Crystal & Symmetry & System & Functional & Surface energy [J/m2] \\
\hline
orthorhombic Hf2ZrCoCu2Al3 & Amm2, no. 38 & (1 1 0)-oriented surface, 3.7 Å thick & GGA-PBEsol & 2.3 \\